First-principles data

rev-vdW-DF2//r²SCAN+rVV10 gives the reaction O-H* + Pt(acac)2 → O-Pt(acac)* + Hacac (first ligand exchange) on hydroxylated α-Al2O3(0001), with 15.3 bridging OH per nm² (1.37 nm² cell) (remark: not checked against measurements) a binding energy of the reactant to the surface (negative if bound) of -1.37 eV, a net energy change from isolated reactants to isolated products of 0.37 eV, an E(adsorbed products before desorption) − E(separated reactants) of 0.19 eV and a ΔE_des (gaseous product) of 0.18 eV.

HSE06-D3(BJ)//r²SCAN+rVV10 with a ωB97M-V cluster correction predicts that the etch step (*Ge)GeH2(OH) + H2O(g) → *GeH + GeH2(OH)2(g) (H2O breaking the last Ge-Ge back bond) on Ge(111) with a single hydrogen atom chemisorbed on each first-layer germanium atom (simulation cell of 1.25 nm²) (remark: not checked against measurements) has an adsorption energy ΔE_ads of the unreacted species (more negative = more strongly bound) of -0.29 eV, a net energy change from isolated reactants to isolated products of 0.32 eV, a ΔE_rxn from isolated reactants to adsorbed products (before desorption) of 0.09 eV and an E_des of the gaseous product of 0.22 eV.

RPBE//r²SCAN+rVV10 predicts that the reaction TiCl4 → TiCl3* + Cl* (dissociative adsorption) on clean MgO(100) (A = 1.41 nm² per surface cell) (remark: not checked against measurements) has an E_ads of the unreacted molecule (negative = bound) of -0.70 eV and a reaction energy for the lowest-energy site found, from separated reactants to product of 0.91 eV.

RPBE//r²SCAN+rVV10 predicts that the ligand transfer O* + COF2 → O-COF* + F*, which hands F to a top Si atom (originally bonded to 4 O) on amorphous SiO2 at a free-OH density of 1.4 nm⁻² (surface area of 1.45 nm² per cell) (remark: not checked against measurements; one patch of a glass that a learned potential made; the site is in a strained three-membered ring; the surface is metastable, as it has a lower form) has an adsorption energy E_ads prior to reaction, with negative values for exothermic adsorption of 0.08 eV and an energy of reaction, separated reactants to product of -1.41 eV.

r²SCAN+rVV10 gives the reaction MeOH → OMe* + H* (dissociative adsorption) on bare monoclinic HfO2(-111) (in-plane supercell area of 1.31 nm²) (remark: not checked against measurements) a binding energy of the reactant to the surface (negative if bound) of -1.58 eV and a final-state energy referenced to the separated reactants of -1.63 eV.

RPBE//r²SCAN+rVV10 gives the reaction O-H* + SnBr4 → O-SnBr3* + HBr (first ligand exchange) on rutile SnO2(110), hydroxylated with 4.7 terminal OH/nm² and 4.7 bridging OH/nm² (A = 1.29 nm² per surface cell) (remark: not checked against measurements; sensitive to the slab's thickness) an E_ads of the unreacted molecule (negative = bound) of 0.71 eV, an E(separated products) − E(separated reactants) of 1.10 eV, an energy of reaction from isolated reactants to adsorbed products, before any product desorbs of 1.17 eV and an energy required to desorb the gaseous product of -0.07 eV.

HSE06-D3(BJ)//r²SCAN+rVV10 predicts that the reaction NH3(g) → NH2* + H* (dissociative adsorption) at the two atoms of the upper terrace's last dimer (bare Si and bare Si) on clean stepped Si(001)-2×1 with rebonded SB steps (A = 4.73 nm² per surface cell) (remark: not checked against measurements; the steps were kept buckled, though a level form with spins is lower in some methods) has an E_ads of the unreacted molecule (negative = bound) of -1.63 eV and a product energy referenced to the separated reactants of -2.16 eV.

rev-vdW-DF2//r²SCAN+rVV10 predicts that the reaction H2 → H* + H* (dissociative adsorption) on W(110) with an ordered (2×1) O adlayer in triply coordinated sites at θ = 1/2 (A = 1.13 nm² per surface cell) (remark: not checked against measurements) has an E_ads of the unreacted molecule (negative = bound) of -0.05 eV and a product energy referenced to the separated reactants of -0.89 eV.

HSE06-D3(BJ)//r²SCAN+rVV10 with a CCSD(T) cluster correction gives the etch step (*N)2(*NH)Si(SH) + HCl(g) → (*N)2(*NH)SiCl + H2S(g) (HCl replacing SH) on β-phase Si3N4 (0001) surface functionalized with NH2 at 6.0 groups/nm² and NH at 6.0 groups/nm² (simulation cell of 1.50 nm²) (remark: not checked against measurements; a proton is already shared or passed in the adsorbed state) an adsorption energy ΔE_ads of the unreacted species (more negative = more strongly bound) of -0.81 eV.

HSE06-D3(BJ)//r²SCAN+rVV10 predicts that the reaction SiH3(g) + H* → SiH4(g) (abstraction by a radical) at a surface Si atom on H-covered 3C-SiC(001)-2×1 (1.52 nm² cell) (remark: not checked against measurements) has an E_ads of the unreacted molecule (negative = bound) of -0.40 eV, an E(separated products) − E(separated reactants) of -0.21 eV, an energy of reaction from isolated reactants to adsorbed products, before any product desorbs of -0.41 eV and an energy required to desorb the gaseous product of 0.20 eV.

r²SCAN+rVV10 gives the ligand transfer F* + SiCl2(CH3)2 → Cl* + SiFCl(CH3)2, which hands Cl to a top Li atom (originally bonded to 5 F) on (100) LiF surface (surface area of 1.18 nm² per cell) (remark: not checked against measurements) an adsorption energy E_ads prior to reaction, with negative values for exothermic adsorption of -0.40 eV, an energy of reaction from the isolated reactants to the adsorbed products, without desorption of 0.40 eV and an overall reaction energy for the lowest-energy surface structure found, separated reactants to separated products of -0.18 eV.

HSE06-D3(BJ)//r²SCAN+rVV10 predicts that the reaction GaCl(g) + H* → GaHCl* (insertion in a surface bond) at a surface N atom on H-covered GaN(000-1) (H on three top atoms in four, 1.05 nm² cell) (remark: not checked against measurements) has an E_ads of the unreacted molecule (negative = bound) of -1.68 eV and a product energy referenced to the separated reactants of -1.06 eV.

RPBE//r²SCAN+rVV10 predicts that the reaction O-Zr(NMe2)3* + H2O → O-Zr(NMe2)2(OH)* + HNMe2 (co-reactant's ligand exchange; following O-H* + Zr(NMe2)4 → O-Zr(NMe2)3* + HNMe2; the grafted Zr is bonded to two O and one OH of the surface) on hydroxylated monoclinic ZrO2(001), with 7.5 bridging OH per nm² (1.07 nm² cell) (remark: not checked against measurements) has a binding energy of the reactant to the surface (negative if bound) of -0.12 eV, a net energy change from isolated reactants to isolated products of -0.52 eV, an energy of the separated products relative to the separated reactants for the best site identified of -1.78 eV, an E(adsorbed products before desorption) − E(separated reactants) of -0.17 eV and a ΔE_des (gaseous product) of -0.35 eV.

rev-vdW-DF2//r²SCAN+rVV10 gives the ligand transfer F* + AlCl(CH3)2 → CH3* + AlFCl(CH3), which hands CH3 to a top La atom (originally bonded to 9 F; already with 2 CH3 in place of as many F) on (0001) LaF3 surface (surface area of 1.33 nm² per cell) (remark: not checked against measurements) an adsorption energy E_ads prior to reaction, with negative values for exothermic adsorption of -1.57 eV and an energy of reaction from the isolated reactants to the adsorbed products, without desorption of -0.73 eV.

HSE06-D3(BJ)//r²SCAN+rVV10 predicts that the reaction O-H* + Sn(NMe2)4 → O-Sn(NMe2)3* + HNMe2 (first ligand exchange) on hydroxylated wurtzite ZnO(10-10) with 3.0 terminal OH, 3.0 bridging OH and 3.0 H2O per nm² (A = 1.34 nm² per surface cell) (remark: not checked against measurements) has an E_ads of the unreacted molecule (negative = bound) of -1.22 eV, an E(separated products) − E(separated reactants) of -1.07 eV, a ΔE_rxn from the separated reactants to the separated products, at the most favourable site found of -1.26 eV, an energy of reaction from isolated reactants to adsorbed products, before any product desorbs of -1.29 eV and an energy required to desorb the gaseous product of 0.22 eV.

ωB97M-V//r²SCAN+rVV10 gives the reaction SiH2Cl2(g) → SiH2Cl* + Cl* (dissociative adsorption; SiH2Cl goes to the N rest atom and Cl to the Al adatom) at an adatom and the nearest rest atom (bare Al and bare N) on clean (2×2)-reconstructed AlN(000-1) with aluminum adatoms (A = 1.00 nm² per surface cell) (remark: not checked against measurements) an E_ads of the unreacted molecule (negative = bound) of -1.26 eV and a product energy referenced to the separated reactants of -4.62 eV.

RPBE//r²SCAN+rVV10 predicts that the etch step (*Ge)2(*GeCl)SiCl + Cl2(g) → (*Ge)2SiCl2 + *GeCl2 (Cl2 breaking the Si-Ge dimer bond) on Si0.5Ge0.5(100)-(2×1), with one Cl on each dimer atom (at the Si that starts bonded to Cl at 2.04, Ge at 2.38, Ge at 2.39 and Ge at 2.46 Å, whose 2.46 Å bond breaks, 1.22 nm² cell) (remark: not checked against measurements; one random arrangement of the alloy) has an adsorption energy ΔE_ads of the unreacted species (more negative = more strongly bound) of 0.11 eV and a relative energy of the product (separated reactants = 0) of -0.08 eV.

rev-vdW-DF2//r²SCAN+rVV10 gives the etch step (*O)SiF3 + HCl(g) → *OH + SiClF3(g) (HCl breaking the last Si-O back bond; once the site has reacted with 2 HF; the site also has a dative bond to *NH2) on a-Si2N2O (1.7 NH2 nm⁻², 3.4 OH nm⁻², 3.4 NH nm⁻²) (at the Si initially bonded to F at 1.64, 1.64 and 1.67 Å, N at 1.75 Å and O at 1.77 Å, breaking its 1.77 Å bond, 1.18 nm² cell) (remark: not checked against measurements; a proton is already shared or passed in the adsorbed state; one patch of a glass that a learned potential made; one site of one small amorphous model; other bonds change too; the reference surface relaxed to a lower form; the surface is metastable, as it has a lower form) an adsorption energy ΔE_ads of the unreacted species (more negative = more strongly bound) of -0.61 eV.